With AM05, we obtain for TiNb₂N₃ (P-3m1, trigonal) a mean atomic volume of 10.1 Å³ per atom.